According to rSCAN, VMnSi₂ (vanadium manganese silicide) (space group #216) (remark: doubtful) has an energy of formation of 0.00 eV per atom.